DFT-PBEsol predicts that a neutral zirconium-on-titanium antisite (ZrTi) in tetragonal Hf3ZrTi2N6 (P4/mmm) (48-atom supercell, referenced to the pure elements) has a formation enthalpy of -0.14 eV.
DFT-PBEsol predicts that orthorhombic ordered ScPd4ZnIn1.5Ga0.5 (Immm) has a cell volume per atom of 15.9 Å^3/atom.